Task: estimate the Boltzmann equation in r2SCAN result for rhombohedral NdZnPO [R-3m, No. 166].
Answer: share of the lattice thermal conductivity that is tunnelling between modes at 300 K by the Boltzmann equation in r2SCAN 1.45 %, ratio of the best direction's lattice thermal conductivity to the worst's at 300 K by the Boltzmann equation in r2SCAN 1.80, lattice thermal conductivity in its worst direction at 300 K by the Boltzmann equation in r2SCAN 6.23 W/(m K), mean width of the phonons, as a share of their frequency, at 300 K by the Boltzmann equation in r2SCAN 1.83 %, mean lattice thermal conductivity at 300 K by the Boltzmann equation in r2SCAN 9.55 W/(m K) and mean lattice thermal conductivity in r2SCAN at 300 K in grains of 20 nm 2.8 W/(m K)

Q: What does DFT (r2SCAN) give for tetragonal Cu12ZnAl2GeS16 [I-42m, No. 121]?
A: The width of the clear window above the lowest plasmon is 0.26 eV, the width of the hyperbolic range of photon energy is 0.00 eV, the chroma C* is 7, the lightness L* is 33, the redness a* is -1 and the yellowness b* is -7.

Task: estimate the DFT (r2SCAN) result for trigonal Ba8Al16O31 [P312, No. 149].
Answer: energy above competing phases 18 meV/atom

Task: estimate the DFT (r2SCAN) result for the trigonal KAu5Ga8 (01-12) surface [P-3m1, No. 164].
Answer: surface energy 0.64 J/m2

Q: What does DFT (r2SCAN) give for orthorhombic CuGaSeS [I2_12_12_1, No. 24]?
A: The density is 5.04 g/cm³, the energy above competing phases is 8 meV/atom and the cohesive energy is 3.69 eV/atom.

Task: estimate the DD-r2SCANH with spin-orbit coupling result for RbTlSe [R3m].
Answer: excess of the least direct gap over the band gap by DD-r2SCANH 0.19 eV

Task: estimate the r2SCAN+rVV10 result for CdAl2SiN4 [Pnma].
Answer: calculated band gap 3.07 eV

Task: estimate the r2SCAN+U result for trigonal CsCoMn2O6 [P-31m, No. 162] (remark: the magnetic order is undecided).
Answer: largest atomic moment 2.67 μB, magnetisation 0.47 T and lead of parallel spins over the best other order 0.0 meV per magnetic atom